Calculated properties

At the HISS level, a Cu interstitial defect complexed with Sc replacing Hf in monoclinic HfO2 (net spin 1 μB at charge -1 and 0 μB at charge -2) (remark: one charge is never the lowest (negative U); the host also self-traps holes; such values missed their lab check) shows a vertical photoluminescence energy for hole capture at charge -2 of 4.59 eV.

At the DFT-HSE06 level, Pb replacing Zr in monoclinic ZrO2 (net spin 0 μB at charge 0 and 1 μB at charge -1) (remark: one charge is never the lowest (negative U); such energies were too low in their lab check) shows a vertical photoluminescence energy for electron capture at charge 0 of 0.92 eV and a vertical optical ionization energy, electron to the conduction band, initial charge state -1 of 3.19 eV.

According to HISS, Zn replacing Ga complexed with In replacing Ga in GaN (net spin 1 μB at charge 0 and 0 μB at charge -1) (remark: such values missed their lab check) has a vertical photoluminescence energy for electron capture at charge 0 of 2.46 eV, a vertical optical ionization energy, electron to the conduction band, initial charge state -1 of 3.92 eV, a vertical photoluminescence energy for hole capture at charge -1 of 0.14 eV and a vertical absorption energy for exciting a valence band electron to the defect at charge 0 of 1.60 eV.

According to HISS, a vacancy of O in theta-Al2O3 (space group C2/m) (on the O site with 3 Al neighbours at a mean 1.83 Å, net spin 1 μB at charge +1 and 0 μB at charge 0, in a metastable form at charge 0) (remark: one charge is never the lowest (negative U); such values missed their lab check) has a vertical photoluminescence energy for electron capture at charge +1 of 2.06 eV, a vertical optical ionization energy, electron to the conduction band, initial charge state 0 of 5.44 eV, a vertical photoluminescence energy for hole capture at charge 0 of 2.40 eV and a vertical absorption energy for exciting a valence band electron to the defect at charge +1 of 5.77 eV.